Computed values

Crystal & Symmetry & System & Theory & Remark & Result \\
\hline
a-In-Ga-O (cation ratio In:Ga = 1:1) & - & In atom (bonded to 5 O; to 6 O without the defect; 2.59 Å from the defect) at an O vacancy (charge 0; the missing O was bonded to 3 In and 1 Ga; nearest metals Ga at 1.6 Å, In at 2.1 Å, In at 2.6 Å, In at 2.6 Å and Ga at 3.6 Å) & r²SCAN & such values missed their lab check, which had only other elements; a learned potential made the glass & nuclear quadrupole interaction constant C_Q(¹¹⁵In) 200 MHz; asymmetry parameter of the nuclear quadrupole interaction 0.85 \\
sapphire (aluminium oxide) & - & Cr_Al, charge -1, spin 2, about C1 symmetry, nucleus: Al with 6 O at 1.81 to 1.99 Å, 3.2 Å from the atom with the most spin & HSE06 & the isotropic part lacks core polarization & aluminum-27 A-tensor principal value closest to zero 2.17 MHz; aluminum-27 A-tensor principal value ranked second by magnitude 2.29 MHz; largest-magnitude principal value of the ²⁷Al hyperfine tensor 4.14 MHz \\
2H-aluminum nitride & - & Hf_Al-Ca_Al pair, charge +1, spin 1/2, about C1 symmetry, nucleus: Al with 4 N at 1.85 to 1.90 Å, 1.9 Å from the atom with the most spin, the higher in isotropic coupling's size of 2 such & HSE06 & the isotropic part lacks core polarization & aluminum-27 A-tensor principal value closest to zero -26.8 MHz; aluminum-27 A-tensor principal value ranked second by magnitude -29.0 MHz; largest-magnitude principal value of the ²⁷Al hyperfine tensor -29.7 MHz \\
adsorbate-free Ge(100) with buckled Ge-Ge dimers in a p(2×2) arrangement & - & O atom (in OH; bonded to H, and to Ge of the surface) of the adsorbed product of the step H2O → OH* + H* (H2O dissociates at a bond to H), adsorption density 0.78 nm⁻² & r²SCAN ΔSCF on r²SCAN+rVV10 geometries & not checked against measurements; the product may have lower forms & O 1s BE shift from O with 2 bonded H neighbors in H₂O vapor -3.83 eV; O 1s initial-state shift vs. O bound to 2 H in H₂O(g) 0.14 eV; O 1s final-state shift (screening part only) vs. O bonded to 2 H in H₂O(g) -3.97 eV \\
the reaction CH3O* → CH3* + O* on Al-terminated D023-ZrAl3(110) & - & - & rev-vdW-DF2 & not checked against measurements & ΔEr (each adsorbed species calculated separately) -0.94 eV \\
hydroxylated α-cristobalite SiO₂(101) (single silanols, 4.9 OH/nm²) & - & band of the antisymmetric C-H stretch of CH3 bonded to N (the higher in wavenumber of 2 such; 4 modes per cell) at the reacting site after the step O-SiMe3* + SiH(NMe2)3 → O-SiH(NMe2)2* + SiMe3(NMe2) (earlier: SiMe3(NMe2) binds at O-H and loses NMe2 as HNMe2), supercell cross-section 1.6 nm² & r²SCAN+rVV10 & not checked against measurements; the product may have lower forms & absolute IR intensity A per cell (E-field perpendicular to the surface) 6.7 km/mol \\
amorphous La2Si2O7 & - & reaction Si-O + HF → Si-F + H-O of one molecule with one Si-O bond, at one 1.66 Å bond picked as typical, with the attacked Si bonded to 4 O, and the leaving O to 2 Si at an angle of 118° to the bond, at the transition state & r²SCAN+rVV10 & a learned potential made the glass; other bonds change too; the highest of 2 saddles; the attacked bond doesn't fully break & net Bader charge of the silicon atom under attack 3.21 e; Bader effective charge of the departing O atom -1.57 e; Bader charge on the F atom of the molecule -0.84 e; Bader charge on the transferred H atom 0.69 e \\
adsorbed RhCl(CO)₂ on Rh(100) & - & - & detailed balance with unit sticking on r²SCAN+rVV10//rev-vdW-DF2 & the same calculation in rev-vdW-DF2 missed its lab check on binding energies; some starts fell apart, so it may be short-lived & log10(kd/s⁻¹) for desorption at 200 °C -30.3; log10(kd/s⁻¹) for desorption at 300 °C -22.0; log10(kd/s⁻¹) for desorption at 400 °C -16.1 \\
GaN(10-10) with one NH₂ on each surface Ga atom and one H on each surface N atom & - & O atom (bonded to N of the surface) of reacted O3 (split into H2NO (with NH2 from the slab, with no bond to the surface) and O2 (on Ga)), adsorption density 1.01 nm⁻² & r²SCAN+rVV10 & other products may be lower & bond length between adsorbate O and surface N 1.29 angstrom; height above the topmost non-hydrogen atom of the adsorbate-free surface 1.1 angstrom \\
initially unpassivated ruthenium (0001) surface with iodine adsorbed to an areal density of 11.9 atoms/nm² & - & removal of one surface atom as RuI4(g), 0.76 nm^2 surface supercell & RPBE//r²SCAN+rVV10 & not checked against measurements; a rebuilt layer, which a real surface needn't reach; an upper bound & lowest-energy removal cost among the sites examined, any ligands taken off the surface -1.54 eV \\
O_i in a-In₂O₃ & - & site whose q = 0 relaxed structure is a peroxide, In–O distances 2.12 and 2.20 Å to one O and 2.17 and 2.21 Å to its partner, n-type limit with EF at the CBM, ½O₂ reservoir & HSE06 & a learned potential made the glass; not checked against measurements, and a related check on crystals missed; a single hole may be bound too weakly; one site in one model; includes a lasting rearrangement of the glass & E^f (q = -1) 0.73 eV \\
amorphous indium gallium zinc oxide with an atomic ratio of In:Ga:Zn = 2:1:2 & - & O atom (neighbours Zn at 1.90 Å (which has 3 O), Zn at 1.99 Å (4 O), Zn at 2.03 Å (5 O), In at 2.40 Å (5 O); 2.14 Å from the defect) at an O vacancy with one H 3.8 Å away (charge 0; as H on metal; the missing O was bonded to 2 In and 1 Zn; the metals nearest to the vacant site are Zn at 1.6 Å, Ga at 1.8 Å, Zn at 2.2 Å, Zn at 3.1 Å and In at 3.1 Å) & r²SCAN & a learned potential made the glass; this form is never the stable one in HSE06 & site-projected s spin magnetisation (PAW sphere) 0.004 electrons; p-electron spin moment of the atom within its PAW sphere 0.059 electrons \\
a-Ga-Zn-O (cation ratio Ga:Zn = 5:1) & - & O atom (bonded to 2 Ga and 1 Zn; 3.38 Å from the defect) at an O vacancy (charge +2; the missing O was bonded to 2 Ga and 1 Zn; nearest metals Ga at 1.6 Å, Ga at 2.4 Å, Zn at 2.8 Å, Ga at 3.4 Å and Ga at 3.6 Å) & r²SCAN & not checked against measurements; a learned potential made the glass; without the cell's charged background, about 0.2 eV higher per unit of positive charge; with the core hole its sign may differ & O 1s XPS binding energy shift (initial-state approximation) referenced to the mean of all O sites in the defect-free film 0.09 eV; O 1s binding energy shift in the initial-state approximation, relative to the same atom without the defect -0.16 eV \\
β-Si3N4(0001) with 6.0 F and 6.0 NH per nm² & - & ligand transfer F* + AlCl(CH3)2 → Cl* + AlF(CH3)2, which hands Cl to a top Si atom (originally bonded to 3 N and 1 F), 1.50 nm² cell & r²SCAN+rVV10 & not checked against measurements & initial-state adsorption energy E_ads (negative values indicate binding) -0.90 eV; energy of the separated products relative to the separated reactants 0.44 eV \\
Ba-W co-doped m-ZrO₂ (P21/c), 3.12 cat% Ba and 3.12 cat% W & - & unstressed, disorder represented by a single Zr₃₀BaWO₆₄ quasirandom cell & r²SCAN+rVV10 & - & Bader charge of Ba (average) 1.53 e; Bader charge of Zr (average) 2.68 e; Bader charge of W (average) 3.13 e; Bader charge of O (average) -1.33 e \\
O-covered Ir(111) (0.25 ML, fcc sites, 2×2) & - & Cl atom (bonded to Nb, and to Ir of the surface; one of 2 alike) of intact adsorbed NbCl5, adsorption density 0.98 nm⁻² & RPBE ΔSCF on r²SCAN+rVV10 geometries & not checked against measurements; partly dissociated, with a bond stretched by over 18%; at best metastable, as a reacted form is lower; a bond of the surface opens & ΔEB(Cl 2p3/2) + Φ(adsorbate-free surface), relative to the average over 5 Cl bonded to Nb in gaseous NbCl₅ -2.41 eV \\
Ti₂AlC & P6₃/mmc & diffusion of interstitial platinum & RPBE on r²SCAN geometries & not checked against measurements & activation energy for migration within the (001) plane 0.42 eV; upper bound on the 3D migration barrier 8.63 eV; dissolution energy of Pt at the rate-limiting saddle point (reference: bulk platinum) -0.32 eV \\
reaction MoCp(CO)2(NO)* → Mo(CO)2(NO)* + (Cp)* on Mo(110) precovered with 9.1 CO per nm² & - & cell cross-section 1.75 nm^2 & r²SCAN+rVV10//rev-vdW-DF2 & the same calculation in rev-vdW-DF2 missed its lab check on clean surfaces' barriers; a lower path may have been missed; any barrier to entering the layer is left out; only an estimate, as no saddle converged & transition-state energy referenced to the vapour-phase reactant -0.75 eV \\
polar orthorhombic ZrO₂ (space group Pca2_1) with 6.25% of the cations replaced by Y and 6.25% by V & - & unstressed, disorder represented by a single Zr₂₈Y₂V₂O₆₄ quasirandom cell & LDA & not checked against measurements & mean optical dielectric constant 5.68 \\
anatase TiO2 & I41/amd & F on O's site next to N on O's site, charge +1, spin 1/2, about Cs symmetry, nucleus: O with 3 Ti at 1.92 to 2.00 Å, 3.05 Å from the atom with the most spin, mean of 2 alike & r²SCAN on HSE06 geometries & this charge is never the stable one; in a test radical the isotropic part was over 25% off the all-electron value & Fermi contact hyperfine coupling a_iso of ¹⁷O -3.57 MHz; ¹⁷O dipolar hyperfine coupling T (A∥ = a_iso + 2T) -2.53 MHz \\
aqueous cleavage of the Ge-O bond of Ge(GeH3)3-OH (a cluster model of germanium) by OH⁻ & - & microsolvated by 3 extra waters, 1 mol/L etchant, associative route & PBE0-D3(BJ)/SMD//B3LYP-D4 & this method missed its lab check; the change with temperature is unreliable; rough, as its top isn't a saddle & log10 of the reaction rate per bond in 1/s from the Eyring equation at 80 °C with 1 M etchant 5.4 \\
wurtzite zinc(II) oxide & - & N_O-Ga_Zn pair, charge 0, Cs symmetry, local vibrational mode: the highest of 4, mainly a stretch of Ga-N & HSE06 at r²SCAN's lattice & its lab check passed, but had no case like this & mode frequency (harmonic) 748 cm-1 \\
a-InGaZnO₄ obtained at a quenching rate of 3 K ps⁻¹ & - & O atom (bonded to 3 In and 1 Zn; 3.22 Å from the defect) at an O vacancy holding one H (charge +1; as H on metal; the missing O was bonded to 1 In, 1 Ga and 1 Zn; nearest metals Ga at 1.9 Å, Zn at 1.9 Å, In at 2.2 Å, Ga at 3.5 Å and Ga at 3.5 Å) & r²SCAN & not checked against measurements; a learned potential made the glass; without the cell's charged background, about 0.2 eV higher per unit of positive charge; with the core hole its sign may differ & O 1s XPS binding energy shift (initial-state approximation) referenced to the mean of all O sites in the defect-free film 0.02 eV; O 1s binding energy shift in the initial-state approximation, relative to the same atom without the defect 0.00 eV \\
w-Ga₀.₆₇Sc₀.₃₃N(0001) capacitor (Rh(111) electrodes, shorted, V = 0) & - & 8 cation layers, ordered zigzag chains of the minority cation, mismatch taken up by straining the fcc Rh, abrupt interfaces, no domain walls & r²SCAN+rVV10 & not checked against measurements & out-of-plane polarization ratio P_mid-film/P_bulk 101 % \\
o-hafnium dioxide & Pca2₁ & La_Hf-F_O pair, energetically preferred configuration in each charge state & HSE06 & not checked against measurements & minimum principal component of the elastic dipole tensor for q = 0 (positive = expansive) 15.8 eV; P2 (q = 0), elastic dipole tensor eigenvalue with P1 ≤ P2 ≤ P3 (positive for expansion) 17.0 eV; maximum eigenvalue of the elastic dipole tensor Pij for q = 0 (positive = expansive) 24.6 eV \\
bare InP (110) substrate & - & Si atom (in Cl3Si; bonded to 3 Cl, and to P of the surface) of reacted SiCl4 (split into Cl3Si (on P) and Cl (on In)), adsorption density 0.68 nm⁻² & PBEsol ΔSCF on r²SCAN+rVV10 geometries & its lab check passed, but had no case like this; other products may be lower & binding energy Eb of the silicon 2p3/2 level with respect to the vacuum level of the surface without adsorbates (calibrated to one measured line) 107.66 eV \\
a-Ga-Zn-O (cation ratio Ga:Zn = 1:1) & - & Zn atom (bonded to 4 O; 3.61 Å from the defect) at an O vacancy (charge 0; the missing O was bonded to 3 Ga; nearest metals Ga at 1.5 Å, Ga at 1.9 Å, Ga at 2.1 Å, Zn at 3.2 Å and Zn at 3.6 Å) & HSE06 on r²SCAN geometries & such values missed their lab check; a learned potential made the glass; includes a lasting rearrangement of the glass; the sign means little, as η is near 1 & nuclear quadrupole coupling constant C_Q of ⁶⁷Zn -10.0 MHz \\
amorphous In-Ga-Zn oxide (In:Ga:Zn = 2:1:3) & - & Ga atom (bonded to 4 O at 1.82 to 1.90 Å) (the lower in coupling of 2 such), defect-free, quenched sample 7 & r²SCAN with semicore states & such values missed their lab check; a learned potential made the glass & ⁷¹Ga QCC (C_Q) -16.1 MHz \\
O-vacancy defect close to the Al₂O₃ (amorphous)/SnO(001) heterointerface & - & 3.8 Å from interface 2 in a-Al₂O₃, coordinated by 3 Al & r²SCAN+rVV10 & one site in one model; a nearby site is lower; a lower state of another sort isn't counted; not converged with the cell's size; a lower structure may be missing; the same calculation in HSE06 missed its lab check & U_eff (q = +1) 0.83 eV \\
polar orthorhombic (Pca21) Hf0.5Zr0.5O2 with Si on 6.25% of the cation sites and uncompensated vacancies on 1.56% of the O sites & - & stress-free, one quasi-random Hf15Zr15Si2O63 cell, uniform polarization reversal with oxygen crossing the cation planes, through Pbcm & HSE06 on r²SCAN+rVV10 geometries & - & calculated bandgap energy (at the transition state) 3.7 eV \\
solid Ba(C5Me5)2(C4H13N3) (C4H13N3 has SMILES NCCNCCN) & - & ordered model of a disordered molecular solid, C2/c symmetry, primitive-cell Z = 4 & rev-vdW-DF2 & this method missed its lab check on differences between like compounds; probably too high, as the crystal has no thermal expansion or disorder; a very soft mode may overstate the entropy and pressure & ΔS_sub(298 K, 1 bar) 252 J/(mol K) \\
zinc-blende GeSi & F-43m & Fe on Si's site, ordered model, charge -2, 4 unpaired electrons, no free-carrier scattering, 1e20 defects/cm³ & r²SCAN + T-matrix and Boltzmann transport & this method missed its lab check on dopants that give free carriers; leaves out scattering by the defect's spin or reorientation; the real, disordered material conducts heat much less well & mean phonon-defect scattering rate τ⁻¹ at a frequency of 0.5 THz 0.029 ns⁻¹; mean phonon-defect scattering rate τ⁻¹ at a frequency of 1 THz 0.54 ns⁻¹; mean phonon-defect scattering rate τ⁻¹ at a frequency of 1.5 THz 4.1 ns⁻¹; mean phonon-defect scattering rate τ⁻¹ at a frequency of 2 THz 71 ns⁻¹; mean phonon-defect scattering rate τ⁻¹ at a frequency of 3 THz 110 ns⁻¹; mean phonon-defect scattering rate τ⁻¹ at a frequency of 4 THz 73 ns⁻¹ \\